[DFT-r2SCAN] iron gallium sulfide (Fe₄GaS₈) (F4̄3m, #216), (100) facet: workfunction = 5.53 eV
[DFT-r2SCAN] manganese niobium oxide (Mn₂Nb₅O₄) (I4/mmm, #139), (100) facet, NM calculation: workfunction = 3.66 eV
[DFT-r2SCAN] intermetallic Mn₂RhPt(102) (Pmmm, #47): workfunction = 4.55 eV
[DFT-r2SCAN] NiPd2 (Immm), (051) surface: workfunction = 4.65 eV
[DFT-r2SCAN] L12 Fe3Ga (Pm-3m), (110) surface: workfunction = 4.13 eV
[DFT-r2SCAN] MgHfIrAl (F-43m), (110) surface: workfunction = 3.86 eV
[DFT-r2SCAN] MgCrC (Pbcm), (100) surface: workfunction = 3.88 eV
[DFT-r2SCAN] intermetallic Zr₄CoPd₄Pb₄(100) (P4̄2m, #111): workfunction = 3.94 eV